DFT results

compound  symmetry  method  remark  enthalpy of mixing ΔH_mix from the P4/nmm end members YOF and LaOF [meV per atom]
LaY3O4F4  I4mm  SCAN+rVV10  doubtful: the cell and its end members may not have kept one structure  18.30
F2LaO2Y  P4mm  r²SCANh  doubtful: it includes the strain energy of another functional's geometry  28.99